[RPBE] Ga3Mn2 (121) in P4/m: adsorption energy of atomic nitrogen at the GGA-RPBE level = 0.38 eV
[r2SCAN+rVV10] Zn3CdMg8Te12 in P1: formation enthalpy = -0.85 eV/atom
[HSE06] Ca2PF in R-3m: calculated band gap = 1.98 eV
[r²SCAN] AlZrCo2 (331) in Fm-3m: surface energy σ = 2.44 J m-2
[r2SCAN, against HSE06's band edges] NbInBa2O6 in Fm-3m, point defect H_i: donor level below the CBM = 1.12 eV, acceptor level position above E_v = 4.00 eV, deepest defect level measured from the nearest band edge = 1.12 eV, formation energy of H_i⁺ at the VBM relative to H2 gas = -1.53 eV
[B3LYP] cubic perovskite TiPbO3: calculated direct gap E_g^dir = 3.16 eV, volumetric mass density = 8.10 g/cm3, energy relative to the most stable decomposition products = 85 meV/atom [experiment: TiPbO3 (tetragonal, P4mm): density = 7.94 g/cm³ (calculated from crystal structure)]
[r²SCAN] γ′-Co3Ti (111) (remark: on (111), O next to Ti, H to Co and Ti): E_a(H2O* dissociation, r2SCAN) = 0.35 eV, DFT-r2SCAN transition-state energy for bond cleavage in H2O = -0.59 eV
[r²SCAN] CuAg2AsO4 in P1: compression modulus = 77 GPa